First-principles data

optB88-vdW//rev-vdW-DF2 gives N(CH3)2 transfer from Al(N(CH3)2)3Br* to the Al-terminated Al3Ti(110) surface to give Al(N(CH3)2)2Br* and N(CH3)2* (remark: the same calculation in rev-vdW-DF2 missed its lab check) an activation barrier from the adsorbed reactant of 0.50 eV.

rev-vdW-DF2 gives the loss of one H atom from adsorbed SiH2Cl2 to the Mo(110) surface, leaving SiHCl2* and H* (remark: this method missed its lab check; it probably has a faster way to split; further bonds break past the saddle) an activation barrier from the adsorbed reactant of 0.02 eV and an energy of the transition state relative to the gas-phase reactant of -2.55 eV.

RPBE//rev-vdW-DF2 predicts that SiH2F(a) → SiHF(a) + H(a) on Ti5Si3(0001)-Si/Ti (remark: the program warned about an electronic state) has an activation barrier from the adsorbed reactant of 0.75 eV.

optB88-vdW//rev-vdW-DF2 gives the reaction NH2* → NH* + H* on Si-terminated ZrSi2(021) (axes c < a < b) (remark: the same calculation in rev-vdW-DF2 missed its lab check) an activation barrier from the adsorbed reactant of 1.28 eV.

r2SCAN+rVV10//rev-vdW-DF2 predicts that C2H4* → CH2CH* + H* on the Mo/N-terminated β-Mo2N(001) surface (remark: the same calculation in rev-vdW-DF2 missed its lab check) has an activation barrier from the adsorbed reactant of 0.61 eV and an energy of the transition state relative to the gas-phase reactant of -1.08 eV.

rev-vdW-DF2 gives CH_ad → C_ad + H_ad on Al/Ni-terminated NiAl(110) (remark: this method missed its lab check) an activation barrier from the adsorbed reactant of 1.14 eV.

r2SCAN+rVV10//rev-vdW-DF2 gives the reaction HCN* → CN* + H* on Al/Rh-terminated RhAl(110) (remark: the same calculation in rev-vdW-DF2 missed its lab check) an activation barrier from the adsorbed reactant of 0.89 eV and an energy of the transition state relative to the gas-phase reactant of -0.67 eV.

RPBE//rev-vdW-DF2 gives CO2(a) → CO(a) + O(a) on Al3Sc(111)-Al/Sc an activation barrier from the adsorbed reactant of 0.06 eV and an energy of the transition state relative to the gas-phase reactant of -0.13 eV.

rev-vdW-DF2 predicts that the reaction NH3* → NH2* + H* on Ir(111) precovered with 7.8 NH per nm² (1.03 nm² cell) (remark: this method missed its lab check on clean surfaces' barriers) has an activation barrier from the adsorbed reactant of 1.21 eV, a reverse activation barrier from the separately adsorbed products of 0.87 eV, an energy of the transition state relative to the gas-phase reactant of 0.55 eV and an energy of the transition state less that on the clean surface, both relative to the gas of 0.54 eV.

rev-vdW-DF2 gives the reaction CH3NHCH2* → CH3NHCH* + H* on Si-terminated CoSi2(111) (remark: this method missed its lab check) an activation barrier from the adsorbed reactant of 0.57 eV.

r2SCAN+rVV10//rev-vdW-DF2 predicts that the reaction WH2Cp2* → WHCp2* + H* on W(110) (remark: the same calculation in rev-vdW-DF2 missed its lab check; the barrier may be far too high, as the path may not begin at the reactant's lowest pose; it probably has a faster way to split) has an activation barrier from the adsorbed reactant of 0.42 eV and an energy of the transition state relative to the gas-phase reactant of -5.10 eV.

r2SCAN+rVV10//rev-vdW-DF2 gives F transfer from adsorbed SiH2F2 to the Si/Ti-terminated C54-TiSi2(131) surface (unit cell with a < b < c) to give SiH2F* and F* (remark: the same calculation in rev-vdW-DF2 missed its lab check) an activation barrier from the adsorbed reactant of 0.22 eV and an energy of the transition state relative to the gas-phase reactant of -1.16 eV.

r2SCAN+rVV10//rev-vdW-DF2 gives the reaction RuH* → Ru* + H* on Ru/Si-terminated CsCl-type RuSi(110) (remark: the same calculation in rev-vdW-DF2 missed its lab check) an activation barrier from the adsorbed reactant of 0.35 eV.

optB88-vdW//rev-vdW-DF2 gives the reaction Ru(CH2CHCH2)* → Ru(CH2CCH2)* + H* on Ru(0001) (remark: the same calculation in rev-vdW-DF2 missed its lab check) an activation barrier from the adsorbed reactant of 0.78 eV.

RPBE//rev-vdW-DF2 predicts that cyclo[CH2CH2CH2CHCH]* → cyclo[CH2CH2CHCHCH]* + H* on Al/Ir-terminated IrAl(110) has an activation barrier from the adsorbed reactant of 0.89 eV and an energy of the transition state relative to the gas-phase reactant of 0.62 eV.

r2SCAN+rVV10//rev-vdW-DF2 gives the reaction CH2NH2* → CH2NH* + H* on Ni(111) (remark: the same calculation in rev-vdW-DF2 missed its lab check) an activation barrier from the adsorbed reactant of 1.14 eV.

rev-vdW-DF2 predicts that the reaction MoI4* → MoI3* + I* on Mo/Si-terminated tetragonal MoSi2(110) (remark: this method missed its lab check; the saddle has no imaginary mode on a rigid slab) has an activation barrier from the adsorbed reactant of 0.53 eV and an energy of the transition state relative to the gas-phase reactant of -5.55 eV.

rev-vdW-DF2 gives HN(CH3)2(a) → CH3NHCH2(a) + H(a) on CoAl(110)-Al/Co (remark: this method missed its lab check) an activation barrier from the adsorbed reactant of 0.65 eV and an energy of the transition state relative to the gas-phase reactant of -0.44 eV.

optB88-vdW//rev-vdW-DF2 gives the reaction HMe-amd* → Me-amd* + H* on Sc/Si-terminated ScSi(010) (axes c < a < b) (HMe-amd: N,N'-dimethylacetamidine, Me-amd: N,N'-dimethylacetamidinate) (remark: the same calculation in rev-vdW-DF2 missed its lab check; the program warned about an electronic state) an activation barrier from the adsorbed reactant of 0.43 eV and an energy of the transition state relative to the gas-phase reactant of -1.38 eV.

RPBE//rev-vdW-DF2 gives the reaction Al(C2H5)* → Al* + C2H5* on Al-terminated γ-TiAl(110) an activation barrier from the adsorbed reactant of 1.31 eV.

optB88-vdW//rev-vdW-DF2 predicts that the reaction Ni(Cp)* → Ni(cyclo[CCHCHCHCH])* + H* on Ni/Si-terminated NiSi(010) (axes b < a < c) (remark: the same calculation in rev-vdW-DF2 missed its lab check) has an activation barrier from the adsorbed reactant of 1.40 eV.

r2SCAN+rVV10//rev-vdW-DF2 gives Al(CH3)3Br(ads) → Al(CH3)3(ads) + Br(ads) on Al-terminated Al3Ta(110) (remark: the same calculation in rev-vdW-DF2 missed its lab check; only an estimate, as no saddle converged) an activation barrier from the adsorbed reactant of 0.33 eV.

r2SCAN+rVV10//rev-vdW-DF2 gives the reaction CF2CCHCCF* → CCCHCCF2* + F* on Al-terminated θ-CuAl2(001) (remark: the same calculation in rev-vdW-DF2 missed its lab check; the saddle has no imaginary mode on a rigid slab; the saddle is mainly another motion than the bond's breaking; the top lies below the separated reactants or products) an activation barrier from the adsorbed reactant of -0.04 eV and an energy of the transition state relative to the gas-phase reactant of -4.80 eV.

RPBE//rev-vdW-DF2 gives the reaction Ti(N(CH3)2)2(NH3)* → Ti(N(CH3)2)2(NH2)* + H* on N/Ti-terminated TiN(100) (remark: the barrier may be too low, as DFT didn't follow the whole path) an activation barrier from the adsorbed reactant of 0.46 eV.

optB88-vdW//rev-vdW-DF2 predicts that the reaction Ni(dmap)* → Ni* + dmap* on Ni-terminated δ-Ni2Si(100) (axes b < a < c) (dmap: 1-dimethylamino-2-propoxide) (remark: the same calculation in rev-vdW-DF2 missed its lab check) has an activation barrier from the adsorbed reactant of 1.34 eV.

RPBE//rev-vdW-DF2 predicts that breakdown of SiH3SiH2 already adsorbed on Co/Si-terminated CoSi(100) into SiH3* and SiH2* (remark: the saddle has no imaginary mode on a rigid slab) has an activation barrier from the adsorbed reactant of 0.39 eV.

optB88-vdW//rev-vdW-DF2 gives SiHI(ads) → SiH(ads) + I(ads) on Si-terminated Mo3Si(110) (remark: the same calculation in rev-vdW-DF2 missed its lab check) an activation barrier from the adsorbed reactant of 0.08 eV.

optB88-vdW//rev-vdW-DF2 predicts that the loss of one H atom from adsorbed NH2NH to the Rh(211) surface, leaving NH2N* and H* (remark: the same calculation in rev-vdW-DF2 missed its lab check) has an activation barrier from the adsorbed reactant of 1.21 eV.